crystal & symmetry & case & functional & remark & (0/1-) CTL above the VBM [eV] & pressure coefficient of ε(0/-1) − EV [meV/GPa] & d[EC − ε(0/-1)]/dP [meV/GPa] \\
\hline
α-quartz silica & P3_221 & Ga_Si-C_O complex, lowest-energy configuration for each charge state & DD-r2SCAN & not checked against measurements & 5.53 & 144 & -15 \\